First-principles data

With SevenNet-0 (machine-learned potential), we obtain for TiNbO4 (P21/c) an average volume per atom of 10.5 Å³/atom.